Calculated properties

Task: estimate the SOGGA11 result for Zn2SnGeAs4 in I-4, tetragonal.
Answer: ΔEf -0.10 eV per atom

Task: estimate the HSE result for SrFeCoSi2 in I-4m2 (remark: doubtful: it includes the strain energy of another functional's geometry).
Answer: ΔEf -0.08 eV per atom

Task: estimate the rev-vdW-DF2 result for Sb4As2TeS3 in Cm, monoclinic.
Answer: ΔEf -0.20 eV per atom

Task: estimate the HSE result for Sc3MnS4 in Pm-3m, cubic (remark: doubtful: it includes the strain energy of another functional's geometry).
Answer: ΔEf -1.77 eV per atom

Task: estimate the PET-OMAD-S (machine-learned potential) result for Mg5Se3STe in Cm, monoclinic.
Answer: ΔEf -1.19 eV per atom

Q: What does r²SCAN give for ScZr5Zn4 in P4/mmm, tetragonal?
A: The ΔEf is -0.23 eV per atom.

Task: estimate the MS-B86bl result for AuAg4 in I4/mmm, tetragonal (remark: doubtful: it includes the strain energy of another functional's geometry).
Answer: ΔEf -0.03 eV per atom

Task: estimate the MACE-MPA-0 (machine-learned potential) result for YScAg4 in Cmmm, orthorhombic.
Answer: ΔEf -0.31 eV per atom

Task: estimate the HSE06+D3(BJ) result for a 2D sheet of GeSeTe in C2/m, monoclinic (1-layer slab) (remark: doubtful: it includes the strain energy of another functional's geometry).
Answer: ΔEf 0.05 eV per atom

Q: What does SOGGA11 give for Mn4Pt2CuAg in C222, orthorhombic (remark: not the ground state)?
A: The ΔEf is -0.08 eV per atom.

Task: estimate the BEEF-vdW result for LaCuGa in P-62m, hexagonal (remark: doubtful: it includes the strain energy of another functional's geometry).
Answer: ΔEf -0.43 eV per atom

Task: estimate the r²SCAN result for ScCo2Zn in Cmcm (remark: doubtful: it relaxed to a cell whose proportions differ from the given one's by over 8%).
Answer: ΔEf -0.15 eV per atom

Task: estimate the r2SCAN+SOC result for potassium hexachloroniobate(IV) in P-3m1, trigonal.
Answer: ΔEf -1.86 eV per atom
Measurements on K2NbCl6 (Fm-3m) find a formation enthalpy of -1594 kJ/mol.

Q: What does r2SCAN+SOC give for InGa2AlP4 in P3m1, trigonal (remark: doubtful: it includes the strain energy of another functional's geometry)?
A: The ΔEf is -0.51 eV per atom.

Q: What does GGA-PBEsol give for Co2Pt2NiRh2 in Pm, monoclinic?
A: The ΔEf is 0.06 eV per atom.

Task: estimate the SevenNet-l3i5 (machine-learned potential) result for Zr2RhNi6 in C2/m, monoclinic.
Answer: ΔEf -0.42 eV per atom